Computed values

thermal ALD of NiAl on Al/Ni-terminated NiAl(110) from NiCp(NO), then AlI3, then H2, doses: 10 Pa for 2 s then 100 Pa for 10 s then 100 Pa for 10 s, with 5 s purges
functional: a mean-field microkinetic model on optB88-vdW//rev-vdW-DF2 (worse than guessing on published processes)
remark: this model missed its lab check; the model has no sink for the precursor's carbon, so any that stays limits growth; saturation is unsure, as dense layers rebuild the surface; no growth of NiAl, with solid AlN favoured; that may be false, as this functional puts deposition too far uphill; not yet steady
net Al loading per cycle at T = 300 °C: 0.046 atoms/nm²
net Ni loading per cycle at T = 300 °C: 0.034 atoms/nm²

Al3Ti growth by thermal ALD on the aluminum-terminated (110) surface of Al3Ti with TiF4 as the first precursor and AlH3(N(CH3)3) as the second, doses: 10 Pa for 2 s then 100 Pa for 10 s, with 5 s purges
functional: a mean-field microkinetic model on rev-vdW-DF2 (worse than guessing on published processes)
remark: this model missed its lab check; some by-products' volatility is assumed; saturation is unsure, as dense layers rebuild the surface; the cycles deposit an excess of the co-reactant's metal, with solid AlF3 favoured; the co-reactant alone keeps depositing its own metal
net Al loading per cycle at T = 100 °C: 460000 atoms/nm²
net Ti loading per cycle at T = 100 °C: 0.018 atoms/nm²